Computed values

Task: estimate the LC-ωPBE-D3(BJ)/SMD//B3LYP-D4 result for the aqueous-phase H₂O₂ oxidation of the Si-Si bond in a Si(GeH₃)₂(OH)-SiH₃ cluster representing SiGe (3 further explicit waters, etchant at 1 mol/L, an alternative to the lowest path found, multistep oxidation) (remark: this method missed its lab check).
Answer: effective activation Gibbs energy at 25 °C (maximum rise above the lowest preceding minimum, reactants included) 142.1 kJ mol⁻¹

Q: What does LAK on r²SCAN geometries give for a Ga atom (neighbours O at 1.81, 1.84 and 1.85 Å; H at 1.63 Å; nearest metal Zn at 2.79 Å; 1.63 Å from the defect) at an O vacancy holding one H (charge +1; as H on metal; the missing O was bonded to 1 In, 1 Ga and 1 Zn; nearest metals Ga at 1.8 Å, In at 2.1 Å, Zn at 2.4 Å, In at 3.2 Å and Zn at 3.3 Å) in amorphous In-Ga-Zn oxide (In:Ga:Zn = 4:2:3) (remark: such values missed their lab check; a learned potential made the glass)?
A: The ⁷¹Ga quadrupole coupling C_Q (eQV_zz/h) is -11.3 MHz and the asymmetry ηQ of the quadrupole coupling tensor is 0.38.